Crystal & Space group & System & Functional & Remark & Result \\
\hline
VGaO$_{3}$ & P6$_{3}$/mmc & - & r2SCAN & - & lattice constant a 3.203 angstrom; cell parameter along the c axis 11.65 angstrom \\
MgAlNO & Pca2$_{1}$ & Ca dopant on a Mg site, substitution level 1/8 & HSE06 & - & lattice constant a 5.570 angstrom; length of lattice vector b 6.412 angstrom; cell parameter along the c axis 5.084 angstrom; mean dopant–neighbour distance over the 4 closest atoms 2.219 angstrom; lattice volume change on a per-atom basis 2.351 % \\
Co$_{2}$AgCu$_{2}$ & P3m1 & Li dopant on an Ag site (site 2 of 2), dopant: Li, 16.7% & PBEsol & - & lattice constant a 2.561 angstrom; cell parameter along the c axis 21.01 angstrom; mean dopant–neighbour distance over the 12 closest atoms 2.680 angstrom; lattice volume change on a per-atom basis -1.748 % \\
Hf2InN & R3m & - & r2SCAN & - & lattice constant a 3.228 angstrom; cell parameter along the c axis 22.30 angstrom \\
LiCa$_{3}$SbO$_{6}$ & R$\bar{3}$c & Ge dopant on a Sb site, substitution level 1/4 & r2SCAN & - & lattice constant a 9.319 angstrom; cell parameter along the c axis 10.77 angstrom; mean dopant–neighbour distance over the 6 closest atoms 1.900 angstrom; lattice volume change on a per-atom basis -1.937 % \\
Au$_{10}$Zn$_{2}$Bi & P$\bar{1}$ & Ga dopant on a Zn site (site 1 of 2), substitution level 1/4 & PBEsol & - & lattice constant a 5.461 angstrom; length of lattice vector b 7.008 angstrom; cell parameter along the c axis 7.209 angstrom; mean dopant–neighbour distance over the 10 closest atoms 2.718 angstrom; lattice volume change on a per-atom basis 0.308 % \\
Sr$_{3}$ScTi$_{2}$O$_{9}$ & P$\bar{3}$m1 & N dopant on an O site (next to 2 Ti), substitution level 1/18 & r2SCAN & - & lattice constant a 5.633 angstrom; cell parameter along the c axis 6.840 angstrom; mean dopant–neighbour distance over the 2 closest atoms 2.077 angstrom; lattice volume change on a per-atom basis 0.291 % \\
TlCu$_{2}$InCl$_{6}$ & R$\bar{3}$ & Sn dopant on an In site, substitution level 1/4 & r2SCAN & - & lattice constant a 6.703 angstrom; cell parameter along the c axis 21.69 angstrom; mean dopant–neighbour distance over the 6 closest atoms 2.703 angstrom; lattice volume change on a per-atom basis 1.533 % \\
Fr$_{2}$PdSe$_{2}$ & Immm & Cl dopant on a Se site, substitution level 1/14 & HSE06 & - & lattice constant a 3.924 angstrom; length of lattice vector b 8.003 angstrom; cell parameter along the c axis 10.93 angstrom; mean dopant–neighbour distance over the 2 closest atoms 2.832 angstrom; lattice volume change on a per-atom basis 0.580 % \\
SrAuSn$_{2}$ & Cmcm & - & r2SCAN & - & lattice constant a 4.705 angstrom; length of lattice vector b 20.26 angstrom; cell parameter along the c axis 4.647 angstrom; crystallographic density D$_{x}$ 7.826 g/cc; average distance from each atom to its closest neighbor 2.930 angstrom; minimum nearest-neighbour distance 2.675 angstrom \\
FeSi & Pm$\bar{3}$m & Ag dopant on a Fe site, dopant: Ag, 3.7% & r2SCAN & - & lattice constant a 2.745 angstrom; mean dopant–neighbour distance over the 8 closest atoms 2.486 angstrom; lattice volume change on a per-atom basis 1.964 % \\
Sn$_{2}$NiF$_{6}$ & P$\bar{3}$ & - & r2SCAN+rVV10 & - & lattice constant a 5.801 angstrom; cell parameter along the c axis 4.267 angstrom; crystallographic density D$_{x}$ 5.476 g/cc; average distance from each atom to its closest neighbor 2.079 angstrom; average interlayer distance d 4.267 angstrom \\
La5Sn2O12 & C2/m & As substituting for Sn, 1 in 4 & r2SCAN & - & lattice constant a 13.03 angstrom; length of lattice vector b 6.149 angstrom; cell parameter along the c axis 7.748 angstrom; mean dopant–neighbour distance over the 6 closest atoms 1.861 angstrom; lattice volume change on a per-atom basis -1.692 % \\
HfCuSn & I4/mmm & Bi dopant on a Sn site, substitution level 1/10 & r2SCAN & - & lattice constant a 4.023 angstrom; cell parameter along the c axis 13.95 angstrom; mean dopant–neighbour distance over the 9 closest atoms 2.864 angstrom; lattice volume change on a per-atom basis 0.737 % \\
Ru$_{2}$Ir$_{3}$Zn & P4/mmm & Mn dopant on a Ru site, dopant: Mn, 25% & PBEsol & - & lattice constant a 2.692 angstrom; cell parameter along the c axis 11.20 angstrom; mean dopant–neighbour distance over the 12 closest atoms 2.651 angstrom; lattice volume change on a per-atom basis -1.302 % \\
Heusler MnCo$_{2}$Si & - & Ge dopant on a Mn site, substitution level 1/8 & r2SCAN & - & lattice constant a 5.593 angstrom; mean dopant–neighbour distance over the 8 closest atoms 2.393 angstrom; lattice volume change on a per-atom basis 0.469 % \\
BiSb$_{2}$Te$_{3}$ & P$\bar{3}$m1 & S dopant on a Te site (next to 3 Sb), substitution level 1/24 & r2SCAN+D3(BJ) & - & lattice constant a 4.326 angstrom; cell parameter along the c axis 24.35 angstrom; mean dopant–neighbour distance over the 3 closest atoms 2.708 angstrom; lattice volume change on a per-atom basis -0.782 % \\
In$_{8}$N$_{3}$As$_{5}$ & Pmm2 & - & r2SCAN & - & lattice constant a 4.012 angstrom; length of lattice vector b 16.22 angstrom; cell parameter along the c axis 5.631 angstrom \\
La$_{4}$Rh & I4$_{1}$/amd & Sr dopant on a La site, substitution level 1/24 & r2SCAN & - & lattice constant a 8.916 angstrom; cell parameter along the c axis 8.816 angstrom; mean nearest-neighbor distance d$_{NN}$ of the dopant site 2.976 angstrom; lattice volume change on a per-atom basis 1.087 % \\
NbFe4Pt5 & P4/mmm & - & r2SCAN & - & lattice constant a 2.759 angstrom; cell parameter along the c axis 18.89 angstrom; crystallographic density D$_{x}$ 14.91 g/cc; average distance from each atom to its closest neighbor 2.693 angstrom; minimum nearest-neighbour distance 2.679 angstrom \\
NaPdTl$_{2}$F$_{6}$ & I4/mmm & - & r2SCAN & - & lattice constant a 5.947 angstrom; cell parameter along the c axis 8.846 angstrom \\
Ag$_{2}$In$_{2}$S$_{3}$Se & C2 & - & r2SCAN & - & lattice constant a 12.89 angstrom; length of lattice vector b 5.918 angstrom; cell parameter along the c axis 5.999 angstrom \\
Fe$_{5}$Co$_{3}$B$_{8}$ & Pmm2 & C dopant on a B site (site 6 of 8), dopant: C, 12.5% & PBEsol & doubtful & lattice constant a 2.822 angstrom; length of lattice vector b 2.998 angstrom; cell parameter along the c axis 14.36 angstrom; mean dopant–neighbour distance over the 2 closest atoms 1.818 angstrom; lattice volume change on a per-atom basis -0.842 % \\
HfTiMoNi & F$\bar{4}$3m & - & r2SCAN & - & lattice constant a 6.302 angstrom \\